Within r²SCAN+rVV10, a neutral Ba vacancy in BaY2S4 in Pnma (Ba-rich) is found to have a formation energy of 7.7 eV.
A neutral nitrogen vacancy defect (VN) in cubic Ti3NbN4 in Pm-3m, No. 221 (nitrogen-rich environment, lattice site 3d at (x, y, z) = (0.5, 0, 0)) was studied in r²SCAN, where its formation energy equals 2.5 eV.
Within r²SCAN+U, a neutral O vacancy in MnV2TeO7 in P-1 (site 2i at 0.29 0.73 0.94, O-rich) is found to have a formation energy of 3.2 eV.
A neutral oxygen vacancy defect (VO) in rhombohedral La3Mn2Sb3O14 in R-3m, No. 166 (18h site at (0.15, 0.85, 0.44), O-rich conditions) was studied in r²SCAN+U, where its formation energy equals 3.7 eV.